Computed values

Measurements on HgS (P3221) find a band gap of 2.1 eV (cinnabar (alpha), direct). According to CAM-B3LYP, cinnabar (HgS) has a calculated widest gap in the density of states around EF of 5.273 eV and a calculated electronic gap between occupied and empty levels of 5.273 eV.